{"compound": "Ti3Ta2NbRu6", "space_group": "P4mm", "system": "V_Ti⁰ defect (site 1 of 3), 24-atom cell, μi = μi(pure element)", "method": "WC", "remark": "doubtful: it includes the strain energy of another functional's geometry", "formation energy [eV]": 2.48}
{"compound": "BaRh2F12", "space_group": "P-1", "system": "2D slab, 2L", "method": "PET-OMat-S+D3(BJ) (machine-learned potential)", "cleaving energy [J m-2]": 0.20}
{"compound": "Co4InO8", "space_group": "F-43m", "system": "(001) surface, 4.1 Å film", "method": "GGA-PBEsol", "N(E) within ~0.2 eV of EF [states/eV per atom]": 0.875, "spin polarisation of the electronic states near the Fermi level [%]": -54.81, "largest local magnetic moment (spin contribution) [μB]": 0.223}
{"compound": "Ir12CoNi2", "space_group": "I4/m", "method": "r2SCAN meta-GGA", "net magnetization [μ_B/atom]": 0.32}